Calculated properties

| compound | space group | case | method | remark | result |
|---|---|---|---|---|---|
| trigonal CaSnTeO6 | #149 | - | HSE | - | volume 13.5 Å³ per atom |
| MgCd3SeTe3 | P3m1 | - | SevenNet-0 (machine-learned potential) | - | bulk modulus 37 GPa |
| YAgS2 | C2/m | (001) surface, 12.2 Å film | DFT-LDA | - | calculated smallest direct gap 0.952 eV |
| orthorhombic Ba2CaF6(010) surface | #71 | 11.9 Å film | optB88-vdW | - | electron affinity 3.76 eV |
| tetragonal Ca2Pd7GaP3 | #119 | neutral antisite Ca on the Pd sublattice (Ca_Pd) (site 3 of 4), 26-atom cell | WC | - | density of states within about 0.4 eV of the Fermi level 0.402 states/eV per atom |
| HgTl | - | (110) slab, about 11 Å thick | HSE03 | - | calculated band gap 0.00 eV |
| KTlS | P21/m | (100) surface, 11.1 Å film | DFT-LDA | - | electron affinity 2.25 eV |
| monoclinic SnPbGe10S2Se10 | #8 | - | GGA-PBEsol | doubtful: it relaxed to a cell whose proportions differ from the given one's by over 8% | volume 22.4 Å³ per atom |